Calculations on interstitial P in bixbyite In2O3 (Ia-3) with DD-RSH-CAM (remark: this charge state isn't settled) yield a distance from the P atom to its nearest neighbour, O (charge +5) of 1.52 Å, a distance from the P atom to its nearest neighbour, O (charge +4) of 1.52 Å and a distance from the P atom to its nearest neighbour, O (charge +3) of 1.58 Å.
With DFT-r2SCAN, we obtain for interstitial P in WO3 (P21/c) a distance from the P atom to its nearest neighbour, O (charge +5) of 1.51 Å and a distance from the P atom to its nearest neighbour, O (charge +3) of 1.65 Å.